DFT results

polar orthorhombic HfO2 (space group 29) with cation-site Ho at 18.8% and compensating O vacancies on 4.69% of the O sublattice, stress-free, one quasi-random Hf26Ho6O61 cell, single domain, axis 1 the long one and 3 along the polarization as counted from fluorite
functional: r2SCAN+rVV10
remark: not checked against measurements; the polar phase is strongly distorted
piezoelectric constant d33: -1.1 pm/V
piezoelectric constant d31: 2.5 pm/V
piezoelectric constant d32: -0.5 pm/V
piezoelectric constant d15: 5.0 pm/V
piezoelectric constant d24: 8.8 pm/V
piezoelectric constant d33,f of a clamped film (along c): -0.45 pm/V

SiFI2 adsorbed on Si-terminated HfSi(210) (axes b < c < a)
functional: optB88-vdW//rev-vdW-DF2
remark: the same calculation in rev-vdW-DF2 missed its lab check
formation energy (against HF(g), SiH4(g), HI(g) and H2(g)): -5.01 eV

aqueous reaction of the OH⁻ ion with WO2(OH)-NHWO2OH (a model cluster for the oxidised surface of tungsten nitride) that breaks the W–N bond, 3 further explicit waters, etchant at 1 mol/L, hydrolysis
functional: ωB97M-V/SMD//B3LYP-D4
remark: this method missed its lab check; the metal has fewer neighbors than in many solids, so may react far more easily than its film; the metal may hold too few waters; ωB97M-V's barriers on metals are below measured ones; forms with a further bridge, which can be much lower, were left out
Gibbs energy barrier at 25 °C (largest rise from the reactants or any minimum reached first): 14.6 kJ/mol
log10 of the Eyring rate per bond in s⁻¹ (25 °C, 1 mol/L of etchant): 10.2

initially bare Au(100), after adsorbing 3.0 Cl per nm², 1.34 nm² cell
functional: r2SCAN+rVV10
remark: this method missed its lab check on level shifts
work function: 5.84 eV
change in work function from the unmodified surface: 0.71 eV

dangling bond of O3≡Si• type near the SiO2/Si0.75Ge0.25(110) interface (Si0.75Ge0.25 strained to Si), 4.3 Å into the amorphous SiO2 from interface 2, total charge 0, reaction: Si-H + HCl → Si-Cl + H2
functional: RPBE
remark: one path at one site in one model; the reactants have a lower arrangement; not checked against measurements
energy of the initial state relative to the neutral passivated site alone and HCl in the gas: 1.99 eV

reaction Ru(CH2CHCHCH2)(PhEt)* → Ru(CH2CHCHCH2)* + PhEt* on Ru(0001) precovered with 5.0 O per nm², 1.59 nm² cell, PhEt: ethylbenzene
functional: RPBE//rev-vdW-DF2
energy of the transition state relative to the gas-phase reactant: 0.64 eV
energy of the transition state less that on the clean surface, both relative to the gas: 0.96 eV

gas-phase silylation Rh(Me-amd)(CO)2 + SiH4 → Rh(SiH3)(CO)2 + HMe-amd, HMe-amd: N,N'-dimethylacetamidine, Me-amd: N,N'-dimethylacetamidinate
functional: PBE0-D3(BJ)//ωB97X-D3(BJ)
remark: not checked against measurements
reaction enthalpy at 298 K: 69.0 kJ/mol

N3Nb4 (space group I4/mmm), Pt replacing Nb, the lowest of the inequivalent sites, rich limits set by the pure elements or spontaneous vacancies, ignoring other compounds
functional: r2SCAN
remark: not checked against measurements
solution energy (Nb-rich, Pt from bulk Pt): 2.73 eV
solution energy (N-rich, Pt from bulk Pt): 1.10 eV